Task: estimate the HSE12 result for a neutral Se-on-S antisite in Zn4SSe2Te (space group I-4) (32-atom cell).
Answer: computed maximum gap around the Fermi energy 2.674 eV and computed ε(lowest unoccupied) − ε(highest occupied) 2.674 eV

Q: What does WC give for Al6PAs3Sb2 (space group Pm)?
A: The computed maximum gap around the Fermi energy is 0.715 eV and the computed ε(lowest unoccupied) − ε(highest occupied) is 0.715 eV.

Task: estimate the r²SCAN result for Na_Ge (6-fold site) in gamma-Ge3N4 (on 1 of 12 sublattice sites).
Answer: computed maximum gap around the Fermi energy 0.823 eV and computed ε(lowest unoccupied) − ε(highest occupied) 0.000 eV

Q: What does HSE give for trigonal KAgRuF6 (space group P312, No. 149) (remark: doubtful: the cell's symmetry or starting geometry may have kept it from a lower structure)?
A: The computed maximum gap around the Fermi energy is 2.365 eV, the computed ε(lowest unoccupied) − ε(highest occupied) is 2.365 eV and the highest spin moment of any atom is 1.401 μB.

Task: estimate the r²SCAN result for Vac_Cu[0] in trigonal BaCuO6I (space group P312, No. 149) (calculated in a cell of 54 atoms).
Answer: computed maximum gap around the Fermi energy 0.384 eV and computed ε(lowest unoccupied) − ε(highest occupied) 0.000 eV

Q: What does rVV10 give for Vac_In[0] in rhombohedral CuInHf2O6 (space group R3, No. 146) (calculated in a cell of 40 atoms)?
A: The computed maximum gap around the Fermi energy is 1.950 eV and the computed ε(lowest unoccupied) − ε(highest occupied) is 0.000 eV.

Q: What does r2SCAN0 give for Fe_Te (site 1 of 5) in rhombohedral Ga7Te10 (space group R32, No. 155) (on 1 of 20 sublattice sites) (remark: doubtful)?
A: The computed maximum gap around the Fermi energy is 2.082 eV and the computed ε(lowest unoccupied) − ε(highest occupied) is 2.082 eV.

Task: estimate the r2SCAN+D4 result for orthorhombic CaTl2O4 (space group Cmcm, No. 63).
Answer: computed maximum gap around the Fermi energy 0.394 eV and computed ε(lowest unoccupied) − ε(highest occupied) 0.394 eV